Simulation summary

According to PBEsol, Cs₂SrCdCl₆ (Fm3̄m) (biaxially strained by -1.6% in the (110) plane) (remark: without LO-TO splitting) has a highest Γ-point phonon frequency of 291 1/cm. According to r2SCAN, CdBeSSe (Cm) has a theoretical smallest direct gap of 1.959 eV. At the OFR2 level, Nb₃Mo₃AlSn (R3) shows a formation energy per atom of -0.20 eV per atom. At the HSE06+D3(BJ) level, Ti2SiPTe2 (P-4m2) shows a volume of 18.3 Å^3/atom. At the r2SCAN level, MnNiAl₂ (Cmmm) (remark: doubtful) shows a volume of 12.7 Å^3/atom. According to PET-OMAD-S (machine-learned potential), MgZn₄Al₂ (C2/m) has a formation energy per atom of 0.00 eV per atom. At the PBEsol level, hexagonal close-packed titanium (biaxially strained by -2.4% in the (101̄0) plane) (remark: without LO-TO splitting) shows a highest Γ-point phonon frequency of 225 1/cm. According to PBEsol, Ag₂CaGeCl₆ (R3) has an elastic constant C33 of 48.47 GPa, an elastic constant C44 of 9.81 GPa, a VRH Poisson's ratio of 0.409, a longitudinal wave velocity of the polycrystalline aggregate of 3.727 km s⁻¹, a speed of sound (shear waves, polycrystal) of 1.461 km s⁻¹ and a Debye temperature from elastic constants of 170.4 K.